Al<sub>8</sub>Sc<sub>3</sub>La in P3m1 by r²SCAN -> ε″ (interband, 0.5 eV) 78, ε″ (interband, 0.75 eV) 49, ε″ (interband, 1 eV) 38, ε″ (interband, 1.25 eV) 28, ε″ (interband, 1.5 eV) 27, ε″ (interband, 2 eV) 27
PtV<sub>2</sub> in Fmmm by r²SCAN -> ε″ (interband, 0.5 eV) 74, ε″ (interband, 0.75 eV) 34, ε″ (interband, 1 eV) 34, ε″ (interband, 1.25 eV) 40, ε″ (interband, 1.5 eV) 32, ε″ (interband, 2 eV) 35
RuHf<sub>2</sub>Si<sub>2</sub> in Immm by r²SCAN -> ε″ (interband, 3 eV) 10, ε″ (interband, 5 eV) 9.4
NiFe in I4<sub>1</sub>/amd by r²SCAN -> ε″ (interband, 3 eV) 16, ε″ (interband, 5 eV) 5.8
BaSrAl2Ge2 in P-3m1 by r²SCAN -> ε″ (interband, 0.5 eV) 13, ε″ (interband, 0.75 eV) 11, ε″ (interband, 1 eV) 8.4, ε″ (interband, 1.25 eV) 5.8, ε″ (interband, 1.5 eV) 5.3, ε″ (interband, 2 eV) 10
NiNb<sub>4</sub>As in P4/mcc by r²SCAN -> ε″ (interband, 0.5 eV) 78, ε″ (interband, 0.75 eV) 53, ε″ (interband, 1 eV) 45, ε″ (interband, 1.25 eV) 44, ε″ (interband, 1.5 eV) 45, ε″ (interband, 2 eV) 31
Ag<sub>3</sub>Cu<sub>2</sub>Y<sub>3</sub> in P-62m by r²SCAN -> ε″ (interband, 0.5 eV) 106, ε″ (interband, 0.75 eV) 60, ε″ (interband, 1 eV) 40, ε″ (interband, 1.25 eV) 24, ε″ (interband, 1.5 eV) 12, ε″ (interband, 2 eV) 11
ZrPd7Ga2 in I4/mmm by r²SCAN -> ε″ (interband, 3 eV) 15, ε″ (interband, 5 eV) 7.8
ZnCu<sub>2</sub>Pt in I-4m2 by r²SCAN -> ε″ (interband, 3 eV) 9.0, ε″ (interband, 5 eV) 6.1
Sr3Pd3Cu2 in Cmcm by r²SCAN -> ε″ (interband, 3 eV) 9.0, ε″ (interband, 5 eV) 4.0
BaZn2Ga3 in P6/mmm by r²SCAN -> ε″ (interband, 3 eV) 13, ε″ (interband, 5 eV) 4.1
BaPdPtSn2 in P4/nmm by r²SCAN -> ε″ (interband, 0.5 eV) 50, ε″ (interband, 0.75 eV) 58, ε″ (interband, 1 eV) 42, ε″ (interband, 1.25 eV) 26, ε″ (interband, 1.5 eV) 23, ε″ (interband, 2 eV) 11
CaIn2As in Amm2 by r2SCAN+rVV10 -> ε″ (interband, 0.5 eV) 40, ε″ (interband, 0.75 eV) 29, ε″ (interband, 1 eV) 28, ε″ (interband, 1.25 eV) 24, ε″ (interband, 1.5 eV) 16, ε″ (interband, 2 eV) 16
Ca4Sn2N in I41/amd by r²SCAN -> ε″ (interband, 0.5 eV) 32, ε″ (interband, 0.75 eV) 16, ε″ (interband, 1 eV) 10, ε″ (interband, 1.25 eV) 4.9, ε″ (interband, 1.5 eV) 5.5, ε″ (interband, 2 eV) 16
ZnNi<sub>3</sub> in Cmmm by r²SCAN -> ε″ (interband, 3 eV) 9.7, ε″ (interband, 5 eV) 8.1
PuSrGe in P4/nmm by r²SCAN -> ε″ (interband, 3 eV) 12, ε″ (interband, 5 eV) 5.8
Al<sub>14</sub>Ta in P4<sub>2</sub>/mnm by r²SCAN -> ε″ (interband, 0.5 eV) 214, ε″ (interband, 0.75 eV) 128, ε″ (interband, 1 eV) 103, ε″ (interband, 1.25 eV) 78, ε″ (interband, 1.5 eV) 58, ε″ (interband, 2 eV) 41
Hf6C2N3 in P-31m by r²SCAN -> ε″ (interband, 0.5 eV) 13, ε″ (interband, 0.75 eV) 7.6, ε″ (interband, 1 eV) 16, ε″ (interband, 1.25 eV) 19, ε″ (interband, 1.5 eV) 21, ε″ (interband, 2 eV) 15
CaScAgIn in F-43m by r²SCAN -> ε″ (interband, 0.5 eV) 59, ε″ (interband, 0.75 eV) 30, ε″ (interband, 1 eV) 14, ε″ (interband, 1.25 eV) 11, ε″ (interband, 1.5 eV) 11, ε″ (interband, 2 eV) 11
Rh<sub>6</sub>SrSiAs<sub>3</sub> in P-6m2 by r²SCAN -> ε″ (interband, 3 eV) 15, ε″ (interband, 5 eV) 7.6
ZnRu<sub>2</sub>Zr in P4/mmm by r²SCAN -> ε″ (interband, 0.5 eV) 65, ε″ (interband, 0.75 eV) 49, ε″ (interband, 1 eV) 34, ε″ (interband, 1.25 eV) 23, ε″ (interband, 1.5 eV) 16, ε″ (interband, 2 eV) 9.3
Zn<sub>3</sub>CoNb<sub>2</sub> in P6<sub>3</sub>/mmc by r²SCAN -> ε″ (interband, 0.5 eV) 72, ε″ (interband, 0.75 eV) 52, ε″ (interband, 1 eV) 43, ε″ (interband, 1.25 eV) 36, ε″ (interband, 1.5 eV) 30, ε″ (interband, 2 eV) 23
TaMo3Se2S6 in Pmm2 by r2SCAN+rVV10 -> ε″ (interband, 3 eV) 14, ε″ (interband, 5 eV) 12
Mg3IrCu2 in P-3m1 by r²SCAN -> ε″ (interband, 0.5 eV) 133, ε″ (interband, 0.75 eV) 73, ε″ (interband, 1 eV) 51, ε″ (interband, 1.25 eV) 30, ε″ (interband, 1.5 eV) 20, ε″ (interband, 2 eV) 13
PtPdCo<sub>2</sub>Si<sub>2</sub> in P4mm by r²SCAN -> ε″ (interband, 3 eV) 15, ε″ (interband, 5 eV) 11
Ru<sub>5</sub>VNb<sub>2</sub>B<sub>2</sub> in P4/mbm by r²SCAN -> ε″ (interband, 3 eV) 35, ε″ (interband, 5 eV) 15
In<sub>2</sub>Sc<sub>4</sub>CN in P-3m1 by r²SCAN -> ε″ (interband, 0.5 eV) 44, ε″ (interband, 0.75 eV) 25, ε″ (interband, 1 eV) 21, ε″ (interband, 1.25 eV) 16, ε″ (interband, 1.5 eV) 14, ε″ (interband, 2 eV) 12
PdIr<sub>5</sub> in Cmmm by r²SCAN -> ε″ (interband, 0.5 eV) 212, ε″ (interband, 0.75 eV) 150, ε″ (interband, 1 eV) 83, ε″ (interband, 1.25 eV) 56, ε″ (interband, 1.5 eV) 47, ε″ (interband, 2 eV) 35
W<sub>3</sub>Nb in Fm-3m by r²SCAN -> ε″ (interband, 0.5 eV) 37, ε″ (interband, 0.75 eV) 34, ε″ (interband, 1 eV) 31, ε″ (interband, 1.25 eV) 32, ε″ (interband, 1.5 eV) 30, ε″ (interband, 2 eV) 21
RhTi2Se4 in C2/m by r²SCAN -> ε″ (interband, 3 eV) 11, ε″ (interband, 5 eV) 6.9
LaNi9Si2 in I41/amd by r²SCAN -> ε″ (interband, 0.5 eV) 82, ε″ (interband, 0.75 eV) 73, ε″ (interband, 1 eV) 59, ε″ (interband, 1.25 eV) 46, ε″ (interband, 1.5 eV) 38, ε″ (interband, 2 eV) 23
ZnBaAs<sub>2</sub> in Cmcm by r2SCAN+rVV10 -> ε″ (interband, 0.5 eV) 22, ε″ (interband, 0.75 eV) 5.4, ε″ (interband, 1 eV) 3.2, ε″ (interband, 1.25 eV) 2.6, ε″ (interband, 1.5 eV) 2.1, ε″ (interband, 2 eV) 5.2